Computed values

Task: estimate the HSE12s result for matlockite-type BaFCl (space group P4/nmm) (+2.4% shear strain between [001] and [110]) (remark: without LO-TO splitting).
Answer: top optical phonon 284 cm-1

Task: estimate the r2SCAN result for Cd₄Zn₂Se₅Te (space group P3m1, #156) (at 1 GPa) (remark: without LO-TO splitting).
Answer: top optical phonon 228 cm-1